Computed values

1. bare TiN(100), reaction C2H5O* + H2 → EtOH + H* at a full inhibitor layer of ethanol (bound by EtOH → C2H5O* + ½ H2; 6.7 per nm²), 1.78 nm² cell: r2SCAN+rVV10 Bader charge of the reacting Ti atom at the transition state 1.99 e, Bader charge of the reacting O atom at the transition state -1.15 e
2. hydroxylated anatase TiO2(001) (4.7 terminal OH nm⁻²), reaction OH* + EtSH → SEt* + H2O (surface group's replacement), surface cell area 1.28 nm²: r2SCAN+rVV10 Bader charge of the reacting Ti atom at the transition state 2.26 e, Bader charge of the reacting O atom at the transition state -1.22 e, Bader charge of the reacting S atom at the transition state -0.41 e, Bader charge of the reacting H atom at the transition state 0.41 e